Calculated properties

1. Pb2Cl5F (space group #107): PBEsol (remark: doubtful: the cell and its end members may not have kept one structure) E_mix (ref. PbF3 and PbCl3, both Fm-3m) -7.909 meV atom⁻¹